Computed values

| Compound | System | Functional | Remark | Core-level F 1s binding energy (from the vacuum level of the adsorbate-free surface, calibrated to one measured line) [eV] |
|---|---|---|---|---|
| hydroxylated monoclinic HfO2(001), with 7.6 bridging OH per nm² | F atom (bonded to Mo; F-Mo 1.85 Å; one of 3 alike) of intact adsorbed MoF6, coverage 0.95 per nm² | PBEsol ΔSCF on r2SCAN+rVV10 geometries | its lab check passed, but had no case like this; at best metastable, as a reacted form is lower; less sure, as electrons probably drifted into a level that the hole pulls down | 689.55 |